DFT results

Calculations on a free-standing (110) film of 5 cation layers cut from α-PbO2-type (Pbcn) TiO2 (indexed on a 4.5 × 5.5 × 4.9 Å cell, bare) with LDA on r²SCAN+rVV10 geometries (remark: not checked against measurements; these methods wrongly put other TiO2 phases below rutile) yield an energy relative to bulk rutile (P42/mnm) of 231.9 meV per cation and a parent-crystal energy referenced to the bulk P42/mnm rutile phase of -28.2 meV per cation.